Simulation summary

At the r2SCAN shifted to the HSE06 gap level, Al2Sn2S5 [Pna21] shows a calculated absorption onset relative to the band gap of 0.09 eV, an optical absorption edge at 10 μm⁻¹ (direct transitions only) of 2.68 eV, a linear absorption coefficient (direct transitions, 589 nm) of 0.00 per μm and a maximum theoretical PV efficiency for a 0.5-micrometer-thick absorber (direct absorption only) of 12.2 %.
At the r2SCAN+rVV10 level, MgInTe2 [R-3m] shows a bulk modulus K of 50 GPa.
According to r2SCAN+rVV10, RbCaNdCl₆ [P3̄1c] (remark: 4f levels left out) has an energy above the hull (EAH) of 60 meV atom⁻¹ and a density ρ of 2.68 g/cm3.
At the r2SCAN+U level, Rb2CaNpO4 [P2/m] shows an energy above the hull (EAH) of 0.0 meV atom⁻¹ and a density ρ of 6.03 g/cm3.